C15H10BrHgI2N3O (space group P21/m) was studied in r2SCAN+rVV10, where its closest N–H contact distance equals 1.01 angstrom, its closest C–H contact distance equals 1.08 angstrom, its closest C–O contact distance equals 1.22 angstrom, its closest C–N contact distance equals 1.32 angstrom, its shortest C–C bond length equals 1.37 angstrom and its closest C–Br contact distance equals 1.91 angstrom. the Ca-La-Au-Zn compound CaLaAu<sub>2</sub>Zn<sub>2</sub> (space group P-3m1, no. 164) was studied in DFT (r2SCAN), where its closest Au–Zn contact distance equals 2.63 angstrom, its closest Ca–Zn contact distance equals 3.18 angstrom and its closest La–Au contact distance equals 3.27 angstrom. palladium indium germanide (Pd<sub>12</sub>In<sub>3</sub>Ge) (space group P4/mmm, no. 123) was studied in DFT (r2SCAN), where its closest Pd–Ge contact distance equals 2.72 angstrom, its shortest Pd–Pd bond length equals 2.72 angstrom and its closest Pd–In contact distance equals 2.81 angstrom. F<sub>5</sub>Mn<sub>6</sub>O<sub>7</sub> (space group Cm, no. 8) was studied in r2SCAN+U, where its closest Mn–O contact distance equals 1.80 angstrom and its closest Mn–F contact distance equals 1.85 angstrom. CuGa<sub>2</sub>O<sub>12</sub>Se<sub>4</sub> (space group P2<sub>1</sub>/c, no. 14) was studied in r2SCAN+U+rVV10, where its closest Se–O contact distance equals 1.68 angstrom, its closest Ga–O contact distance equals 1.90 angstrom and its closest Cu–O contact distance equals 1.92 angstrom. Within DFT (r2SCAN), scandium tin arsenide (Sc<sub>5</sub>Sn<sub>2</sub>As) (space group I4/mcm, no. 140) is found to have a closest Sc–Sn contact distance of 2.88 angstrom and a closest Sc–As contact distance of 3.06 angstrom. Within r2SCAN+rVV10, AgSO<sub>3</sub>F (silver fluorosulfate) (space group C2/m, no. 12) is found to have a closest S–O contact distance of 1.44 angstrom, a closest S–F contact distance of 1.60 angstrom and a closest Ag–O contact distance of 2.29 angstrom. the Co-Be-Ga compound CoBe<sub>4</sub>Ga (space group F-43m, no. 216) was studied in DFT (r2SCAN), where its shortest Be–Be bond length equals 2.08 angstrom, its closest Co–Be contact distance equals 2.46 angstrom and its closest Be–Ga contact distance equals 2.47 angstrom. Within DFT (r2SCAN), the Zr-Cr-In compound Zr<sub>2</sub>CrIn (space group P4/mmm, no. 123) is found to have a closest Zr–Cr contact distance of 2.83 angstrom and a closest Zr–In contact distance of 3.09 angstrom. Within r2SCAN+rVV10, cesium copper selenide (Cs<sub>2</sub>CuSe<sub>2</sub>) (space group C2/m, no. 12) is found to have a closest Cu–Se contact distance of 2.27 angstrom and a closest Cs–Se contact distance of 3.63 angstrom. Within r2SCAN+rVV10, copper plutonium chloride (CuPuCl<sub>4</sub>) (space group C2/c, no. 15) is found to have a closest Cu–Cl contact distance of 2.12 angstrom and a closest Pu–Cl contact distance of 2.70 angstrom. Within r2SCAN+rVV10, Cs2Na2P2S6 (space group C2/m) is found to have a closest P–S contact distance of 2.03 angstrom, a closest Na–S contact distance of 2.73 angstrom and a closest Cs–S contact distance of 3.49 angstrom. C<sub>18</sub>H<sub>36</sub>La<sub>2</sub>O<sub>18</sub>S<sub>6</sub> (space group P-1, no. 2) was studied in r2SCAN+rVV10, where its closest H–O contact distance equals 0.98 angstrom, its closest H–C contact distance equals 1.09 angstrom, its closest C–O contact distance equals 1.25 angstrom, its closest C–S contact distance equals 1.81 angstrom and its closest La–O contact distance equals 2.47 angstrom. Within r2SCAN+rVV10, AsCl<sub>12</sub>La<sub>7</sub> (space group R-3, no. 148) is found to have a closest La–As contact distance of 2.84 angstrom and a closest La–Cl contact distance of 2.87 angstrom. Within r2SCAN+rVV10, C<sub>22</sub>H<sub>12</sub>N<sub>6</sub>NiS<sub>4</sub> (space group P-1, no. 2) is found to have a closest N–H contact distance of 1.03 angstrom, a closest C–H contact distance of 1.08 angstrom, a closest C–N contact distance of 1.16 angstrom, a shortest C–C bond length of 1.37 angstrom, a closest C–S contact distance of 1.71 angstrom and a closest Ni–S contact distance of 2.14 angstrom. Ra2MgAs2 (space group Ibam) was studied in r2SCAN+rVV10, where its closest Mg–As contact distance equals 2.69 angstrom and its closest Ra–As contact distance equals 3.44 angstrom.